Simulation summary

| compound | space group | theory | result |
|---|---|---|---|
| TiPdIn | Cmcm, #63 | DFT (r2SCAN) | average Bader volume of Ti 12.4 Å^3; average Bader volume of Pd 19.6 Å^3; average Bader volume of In 20.3 Å^3 |
| YMg₃Ni₂ | C2/m, #12 | DFT (r2SCAN) | average Bader volume of Y 18.9 Å^3; average Bader volume of Mg 14.5 Å^3; average Bader volume of Ni 29.0 Å^3 |
| bismuth metasilicate | Cmc2₁, #36 | DFT (r2SCAN) | average Bader volume of Bi 18.4 Å^3; average Bader volume of Si 2.9 Å^3; average Bader volume of O 14.4 Å^3 |
| HfW₃Fe₈ | P3m1, #156 | DFT (r2SCAN) | average Bader volume of Hf 12.8 Å^3; average Bader volume of W 17.2 Å^3; average Bader volume of Fe 11.9 Å^3 |
| RbLiCmO₃ | Cmcm, #63 | DFT (r2SCAN) | average Bader volume of Rb 25.7 Å^3; average Bader volume of Li 2.9 Å^3; Bader basin volume averaged over Cm sites 16.6 Å^3; average Bader volume of O 17.1 Å^3 |
| TaCo₂Ru | P4/mmm, #123 | DFT (r2SCAN) | average Bader volume of Ta 12.6 Å^3; average Bader volume of Co 11.9 Å^3; average Bader volume of Ru 16.0 Å^3 |
| Mg₃Ni₂Pd | P4/mmm, #123 | DFT (r2SCAN) | average Bader volume of Mg 5.4 Å^3; average Bader volume of Ni 22.5 Å^3; average Bader volume of Pd 25.2 Å^3 |
| CaFe₂P₂ | I4/mmm, #139 | DFT (r2SCAN) | average Bader volume of Ca 13.4 Å^3; average Bader volume of Fe 11.6 Å^3; average Bader volume of P 21.7 Å^3 |
| Ti4Nb4Zn | I4/mmm | DFT (r2SCAN) | average Bader volume of Ti 12.9 Å^3; average Bader volume of Nb 20.4 Å^3; average Bader volume of Zn 19.3 Å^3 |
| Y3Co2Ga | P4/mmm | DFT (r2SCAN) | average Bader volume of Y 16.3 Å^3; average Bader volume of Co 24.2 Å^3; average Bader volume of Ga 27.5 Å^3 |
| Ba₁₀N₅AtBr₄ | R3̄m, #166 | r²SCAN+rVV10 | average Bader volume of Ba 27.8 Å^3; average Bader volume of N 21.9 Å^3; average Bader volume of At 48.0 Å^3; average Bader volume of Br 38.4 Å^3 |
| Y₃Au₄Ge₂ | C2/m, #12 | DFT (r2SCAN) | average Bader volume of Y 15.3 Å^3; average Bader volume of Au 25.6 Å^3; average Bader volume of Ge 21.3 Å^3 |
| La3Sb | Pm-3m | r²SCAN+rVV10 | average Bader volume of La 27.8 Å^3; average Bader volume of Sb 39.6 Å^3 |
| Ba₄SrCl₁₀ | I4/m, #87 | r²SCAN+rVV10 | average Bader volume of Ba 26.3 Å^3; average Bader volume of Sr 19.2 Å^3; average Bader volume of Cl 32.8 Å^3 |
| Ba₂SrSiO | P4/mmm, #123 | r²SCAN+rVV10 | average Bader volume of Ba 27.9 Å^3; average Bader volume of Sr 21.3 Å^3; average Bader volume of Si 51.3 Å^3; average Bader volume of O 15.4 Å^3 |
| Pd₂Bi | Cmcm, #63 | DFT (r2SCAN) | average Bader volume of Pd 17.6 Å^3; average Bader volume of Bi 20.7 Å^3 |